When Ca₂MgZnBi₄ [I4̄m2] is calculated with HSE06 (remark: doubtful), the electronic density of states near the Fermi level (within about 0.4 eV) is 0.095 states/eV per atom.
We ran HSEsol on Au5Cu3 [Cmmm] and found that its electronic density of states near the Fermi level (within about 0.4 eV) is 0.208 states/eV per atom.
We ran TM on nickel monoaluminide [P3̄m1] and found that its electronic density of states near the Fermi level (within about 0.4 eV) is 1.120 states/eV per atom.
When MgPd₁₄Sb [P4/mmm] is calculated with BLYP, the electronic density of states near the Fermi level (within about 0.4 eV) is 1.139 states/eV per atom.